{"compound": "La-doped polar orthorhombic HfO2 (Pca2₁) with La on 6.25% of cation sites and charge-compensating vacancies on 1.56% of O sites", "system": "coherent with the (001) plane of the polar phase at -1% biaxial strain, in its own most stable orientation, one SQS supercell (Hf30La2O63)", "method": "r2SCAN+rVV10", "mean Bader charge on La atoms [e]": 2.13, "mean Bader charge on Hf atoms [e]": 2.72, "mean Bader charge on O atoms [e]": -1.36}